First-principles data

hexagonal SiC (4H, P6₃mc) with 3.0×10²¹ Ti atoms/cm³ occupying 6.25% of the Si positions, periodic array of neutral dopants, site beside 4 C (quasi-cubic), at the undoped r2SCAN lattice, site symmetry 3m / r2SCAN (remark: not checked against measurements; another form is close in energy, and other methods may prefer it) / mean nearest-neighbor distance of Ti: 1.988 Å / shortest nearest-neighbor distance of Ti: 1.978 Å / longest nearest-neighbor distance of Ti: 2.018 Å / displacement of Ti from the lattice site: 0.02 Å / mean nearest-neighbor distance of the replaced atom in the undoped host: 1.885 Å / mean linear lattice strain if the cell were freed: 0.557 %
α-Ga₂O₃ (R-3c) doped with Ti on 3.12% of the Ga sites (1.3×10²¹ cm⁻³), periodic array of neutral dopants, at the undoped r2SCAN lattice, site symmetry 1 / r2SCAN (remark: not checked against measurements; another form is close in energy, and other methods may prefer it) / mean nearest-neighbor distance of Ti: 2.036 Å / shortest nearest-neighbor distance of Ti: 1.930 Å / longest nearest-neighbor distance of Ti: 2.102 Å / displacement of Ti from the lattice site: 0.04 Å / magnetic moment per dopant: 0.93 μB / mean nearest-neighbor distance of the replaced atom in the undoped host: 1.999 Å